DFT results

Q: What does DFT (r2SCAN) give for La2RhPtIn4 (Amm2, no. 38)?
A: The product of resistivity and electron mean free path along the least favourable axis is 24.4 ×10⁻¹⁶ Ω m².

Task: estimate the DFT (r2SCAN) result for CaNi6Cu6 (Immm, no. 71).
Answer: product of resistivity and electron mean free path along the least favourable axis 16.3 ×10⁻¹⁶ Ω m²

Task: estimate the DFT (r2SCAN) result for Ba2Au7Zn (P-4m2, no. 115).
Answer: product of resistivity and electron mean free path along the least favourable axis 32.7 ×10⁻¹⁶ Ω m²

Q: What does DFT (r2SCAN) give for Ti2WPd (P4/mmm, no. 123)?
A: The product of resistivity and electron mean free path along the least favourable axis is 21.0 ×10⁻¹⁶ Ω m².

Q: What does DFT (r2SCAN) give for ScIrPtZn (Pmmm)?
A: The product of resistivity and electron mean free path along the least favourable axis is 26.1 ×10⁻¹⁶ Ω m².

Task: estimate the DFT (r2SCAN) result for NbIn (P2_1/m, no. 11).
Answer: product of resistivity and electron mean free path along the least favourable axis 40.4 ×10⁻¹⁶ Ω m²

Q: What does DFT (r2SCAN) give for CaNbNi10 (Pmmm, no. 47)?
A: The product of resistivity and electron mean free path along the least favourable axis is 18.9 ×10⁻¹⁶ Ω m² and the degree of spin polarization of the current is 4 %.

Q: What does DFT (r2SCAN) give for Hf2ZrNiPt2Al3 (Amm2)?
A: The product of resistivity and electron mean free path along the least favourable axis is 417 ×10⁻¹⁶ Ω m².

Q: What does DFT (r2SCAN) give for Ba6PdPtAu (P-31c, no. 163)?
A: The product of resistivity and electron mean free path along the least favourable axis is 45.7 ×10⁻¹⁶ Ω m².

Task: estimate the DFT (r2SCAN) result for D022 zirconium trialuminide.
Answer: product of resistivity and electron mean free path along the least favourable axis 16.3 ×10⁻¹⁶ Ω m²

Task: estimate the DFT (r2SCAN) result for Li3Ni3Sn2 (R3m, no. 160).
Answer: product of resistivity and electron mean free path along the least favourable axis 23.9 ×10⁻¹⁶ Ω m²

Q: What does DFT (r2SCAN) give for Zr4InC2Se (P-6m2)?
A: The product of resistivity and electron mean free path along the least favourable axis is 73.0 ×10⁻¹⁶ Ω m².

Q: What does DFT (r2SCAN) give for dihafnium sulfide (Hf2S) (P-3m1, no. 164)?
A: The product of resistivity and electron mean free path along the least favourable axis is 31.7 ×10⁻¹⁶ Ω m².

Task: estimate the DFT (r2SCAN) result for Cr2MnRu (Pmmm, no. 47).
Answer: product of resistivity and electron mean free path along the least favourable axis 16.7 ×10⁻¹⁶ Ω m² and degree of spin polarization of the current 45 %

Task: estimate the r2SCAN+rVV10 result for Ba2Au4SnSb3 (P-4m2).
Answer: product of resistivity and electron mean free path along the least favourable axis 51.9 ×10⁻¹⁶ Ω m²

Q: What does DFT (r2SCAN) give for SrGa2Al (Pnma)?
A: The product of resistivity and electron mean free path along the least favourable axis is 85.3 ×10⁻¹⁶ Ω m².